1. low-density amorphous InGaZnO4 (5.53 g/cm³), O atom (bonded to 3 In and 1 Zn; 3.16 Å from the defect) at an O vacancy holding two H (charge 0; as two H on metals; the missing O was bonded to 3 In and 1 Ga; nearest metals Ga at 1.9 Å, In at 2.3 Å, In at 2.4 Å, In at 2.8 Å and In at 3.6 Å): LAK on r2SCAN geometries (remark: such values missed their lab check; a learned potential made the glass; includes a lasting rearrangement of the glass) ¹⁷O quadrupole coupling constant (C_Q) -1.66 MHz